Task: estimate the HSE06 (partly with r²SCAN force constants) + T-matrix and Boltzmann transport result for Si on C's site in C [Fd-3m] (neutral, 1e20 defects/cm³) (remark: the same calculation in r2SCAN missed its lab check).
Answer: lattice thermal conductivity (LTC) at T = 200 K 2220 W m-1 K-1, lattice thermal conductivity (LTC) at T = 400 K 750 W m-1 K-1 and lattice thermal conductivity (LTC) at T = 600 K 566 W m-1 K-1